We ran AM05+U on the Ir<sub>Ru</sub> defect in marcasite-type RuAs<sub>2</sub> [Pnnm] (site fraction 1/8) (remark: doubtful) and found that its net spin moment of the cell is 0.267 μB and its largest spin moment on one atom is 0.052 μB.